Simulation summary

the aqueous-phase ligand exchange between [CrO2(OH)2] and C2H4O2 yielding [CrO3(C2H4O2)] + H2O (ligand, in any protonation state: acetate) was studied in ωB97M-V/SMD//B3LYP-D4 with no outer waters (remark: not checked against measurements, and ωB97M-V/SMD's mean absolute error on binding constants is 9.3 log units), where its base-10 logarithm of the equilibrium constant at 25 °C equals -3.8 and its Δ_rG° at 25 °C equals 21.7 kJ/mol.

Within ωB97M-V/C-PCM//B3LYP-D4 with no outer waters, the reaction [Hf(C2H3O2)(OH)5]²⁻ + C2H4O2 ⇌ [Hf(C2H3O2)2(OH)4]²⁻ + H2O in aqueous solution (ligand, in any protonation state: acetate) (remark: not checked against measurements, and ωB97M-V/SMD's mean absolute error on binding constants is 9.3 log units) is found to have a base-10 logarithm of the equilibrium constant at 25 °C of 5.8.

Within r2SCAN-D4/SMD//B3LYP-D4 with no outer waters, the aqueous equilibrium [TaO(OH)4(H2O)]⁻ + C6H6O ⇌ [Ta(C6H5O)(OH)5]⁻ + H2O (ligand, in any protonation state: phenolate) (remark: not checked against measurements, and ωB97M-V/SMD's mean absolute error on binding constants is 9.3 log units) is found to have a base-10 logarithm of the equilibrium constant at 25 °C of 2.0.

Within ωB97M-V/SMD//B3LYP-D4 with no outer waters, the ligand-exchange equilibrium [Ta(C2H3O2)(OH)5]⁻ + C2H4O2 ⇌ [TaO(C2H3O2)2(OH)2(H2O)]⁻ + H2O in water (ligand, in any protonation state: acetate) (remark: not checked against measurements, and ωB97M-V/SMD's mean absolute error on binding constants is 9.3 log units) is found to have a base-10 logarithm of the equilibrium constant at 25 °C of 2.1 and a Δ_rG° at 25 °C of -12.0 kJ/mol.

the reaction [Zr(OH)2(H2O)6]²⁺ + C2H4O3 ⇌ [Zr(C2H3O3)(OH)(H2O)5]²⁺ + 2 H2O in aqueous solution (ligand, in any protonation state: glycolate) was studied in DLPNO-CCSD(T)/CBS//B3LYP-D4 plus ωB97M-V/SMD solvation with no outer waters (remark: not checked against measurements, and ωB97M-V/SMD's mean absolute error on binding constants is 9.3 log units), where its base-10 logarithm of the equilibrium constant at 25 °C equals 6.1.

Within ωB97M-V/SMD//B3LYP-D4 with no outer waters, the aqueous-phase ligand exchange between [Zr(OH)4(H2O)2] and C7H6O2 yielding [Zr(C7H5O2)(OH)3(H2O)2] + H2O (ligand, in any protonation state: benzoate) (remark: not checked against measurements, and ωB97M-V/SMD's mean absolute error on binding constants is 9.3 log units) is found to have a base-10 logarithm of the equilibrium constant at 25 °C of 5.6 and a Δ_rG° at 25 °C of -32.1 kJ/mol.

Within ωB97M-V/SMD//B3LYP-D4 with 12 explicit outer waters, the association of [SiO(OH)3]⁻ with C9H7NO in aqueous solution, yielding [Si(C9H6NO)(OH)4]⁻ (ligand, in any protonation state: 8-hydroxyquinolinate) (remark: not checked against measurements, and ωB97M-V/SMD's mean absolute error on binding constants is 2.5 log units) is found to have a base-10 logarithm of the equilibrium constant at 25 °C of -1.7 and a Δ_rG° at 25 °C of 9.9 kJ/mol.

the aqueous equilibrium [B(H3SiO4)(OH)2] + H4SiO4 ⇌ [B(H3SiO4)2(OH)] + H2O (ligand, in any protonation state: silicate) was studied in r2SCAN-D4/SMD//B3LYP-D4 with no outer waters (remark: not checked against measurements, and ωB97M-V/SMD's mean absolute error on binding constants is 9.3 log units), where its base-10 logarithm of the equilibrium constant at 25 °C equals -2.1.

Within r2SCAN-D4/SMD//B3LYP-D4 with 12 explicit outer waters, the aqueous equilibrium [TaO(OH)3(H2O)2] + C5H9NO2 ⇌ [Ta(C5H9NO2)(OH)5] + H2O (ligand, in any protonation state: L-prolinate) (remark: not checked against measurements, and ωB97M-V/SMD's mean absolute error on binding constants is 2.5 log units) is found to have a base-10 logarithm of the equilibrium constant at 25 °C of -0.7.

Within r2SCAN-D4/SMD//B3LYP-D4 with no outer waters, the aqueous equilibrium [Zr(OH)2(H2O)6]²⁺ + C2H5NO2 ⇌ [Zr(C2H4NO2)(OH)(H2O)4]²⁺ + 3 H2O (ligand, in any protonation state: acetohydroxamate) (remark: not checked against measurements, and ωB97M-V/SMD's mean absolute error on binding constants is 9.3 log units) is found to have a base-10 logarithm of the equilibrium constant at 25 °C of 12.0.

the ligand exchange [TeO(OH)2(H2O)] + C6H6O2 → [Te(C6H4O2)(OH)2] + 2 H2O in water (ligand, in any protonation state: catecholate) was studied in LC-ωPBE-D3(BJ)/SMD//B3LYP-D4 with no outer waters (remark: not checked against measurements, and ωB97M-V/SMD's mean absolute error on binding constants is 9.3 log units), where its base-10 logarithm of the equilibrium constant at 25 °C equals 4.9.

Within ωB97M-V/C-PCM//B3LYP-D4 with no outer waters, the aqueous-phase ligand exchange between [CrO2(OH)2] and C4H6O6 yielding [CrO2(C4H5O6)(OH)] + H2O (ligand, in any protonation state: L-tartrate) (remark: not checked against measurements, and ωB97M-V/SMD's mean absolute error on binding constants is 9.3 log units) is found to have a base-10 logarithm of the equilibrium constant at 25 °C of -1.3.